Simulation summary

With r2SCAN+rVV10, we obtain for C₁₂H₁₂Br₂CdN₂ [C2/c, #15] a crystallographic density Dx of 2.32 g cm⁻³.
Calculations on Ta13Nb3 [Amm2] with r2SCAN yield a C_abs/V of a small sphere in water (400–700 nm) of 18 μm²/μm³ and a C_abs/V of a small sphere in water (700–1350 nm) of 3.7 μm²/μm³.
With HSE06, we obtain for CuMnO₆Sb [P4₂nm, #102] a highest Mn on-site moment magnitude within atom-centered spheres of 2.62 μB, a highest Cu on-site moment magnitude within atom-centered spheres of 1.14 μB and a highest O on-site moment magnitude within atom-centered spheres of 0.12 μB.
Calculations on Li5Co3O8 [C2/m] with r2SCAN+U yield a first-neighbor distance r(Co–O) of 1.85 Å and a first-neighbor distance r(Li–O) of 1.98 Å.
With r2SCAN, we obtain for IrRu₅Tc₂ [Amm2, #38] an ε″ (interband, 0.5 eV) of 160, an ε″ (interband, 0.75 eV) of 78, an ε″ (interband, 1 eV) of 45, an ε″ (interband, 1.25 eV) of 36, an ε″ (interband, 1.5 eV) of 37 and an ε″ (interband, 2 eV) of 49.
Calculations on CaHf₄N₅ [R3̄m, #166] with r2SCAN yield an elastic constant C11 of 449 GPa, an elastic constant C12 of 131 GPa, an elastic constant C13 of 131 GPa, an elastic constant C33 of 431 GPa, an elastic constant C44 of 165 GPa and an elastic constant C14 of 28.0 GPa.
With r2SCAN, we obtain for AgSbYb [Pnma, #62] a C_abs/V of a small sphere in water (400–700 nm) of 8.1 μm²/μm³ and a C_abs/V of a small sphere in water (700–1350 nm) of 3.9 μm²/μm³.
Calculations on Ni2RhPt5 [Pbam] with r2SCAN yield a ⟨q_Bader⟩(Ni) of 0.51 e, a ⟨q_Bader⟩(Rh) of 0.13 e and a ⟨q_Bader⟩(Pt) of -0.23 e.
With r2SCAN, we obtain for InN₂SiTi₄ [P6̄m2, #187] an ωp of 3.92 eV, a √⟨v_F²⟩ of 3.80 ×10⁵ m/s, a ρλ of 14.2 ×10⁻¹⁶ Ω m², a lowest free-carrier plasma energy of 2.73 eV, a maximum plasma frequency of 4.40 eV and a resistivity scaling figure of merit ρλ for the best axis of 11.8 ×10⁻¹⁶ Ω m².
With r2SCAN, we obtain for GeLaRh₂ [Cmcm, #63] a 4s-projected electron count per Ge site in the occupied bands of 1.3, a barycentre of the filled part of the Ge 4s band referenced to the Fermi energy of -9.27 eV, a 4p-projected electron count per Ge site in the occupied bands of 2.7 and a barycentre of the filled part of the Ge 4p band referenced to the Fermi energy of -3.51 eV.
With r2SCAN, we obtain for Ga5As3S3 [Pmm2] a hole effective mass along [100] of 0.11 m_e and a hole effective mass along the c axis of 0.63 m_e.
Calculations on Cl₆PuRbTl [P3̄1c, #163] with r2SCAN+rVV10 yield a volume magnetization μ0M of 0.15 T.
With r2SCAN, we obtain for ErNiSi₂ [Cmcm, #63] a ρλ along the worst axis of 20.8 ×10⁻¹⁶ Ω m².
With r2SCAN, we obtain for Ta3Nb4Sn [P4/mmm] a Fermi-level DOS including spin-orbit effects of 0.93 per eV per atom.
Calculations on Dy₂O₁₁Te₄ [C2/c, #15] with HSE06 (remark: 4f levels left out) yield a calculated minimum vertical gap between the valence and conduction bands of 4.73 eV, a calculated band gap including spin-orbit coupling of 4.60 eV and a calculated minimum direct band gap with spin-orbit coupling of 4.70 eV.
With r2SCAN, we obtain for Al₆FeSi₂ [P6̄2m, #189] an elastic constant C11 of 205 GPa, an elastic constant C12 of 75.1 GPa, an elastic constant C13 of 53.5 GPa, an elastic constant C33 of 157 GPa and an elastic constant C44 of 63.9 GPa.